Calculated properties

Task: estimate the r²SCAN result for orthorhombic LiHO (space group Pmc2₁, orthorhombic).
Answer: calculated smallest direct gap 5.119 eV

Task: estimate the HSE06@PBE result for tetragonal AlGa₂InP₄ (space group P4̄m2, tetragonal) (+3% axial strain in the [001] direction).
Answer: calculated smallest direct gap 2.181 eV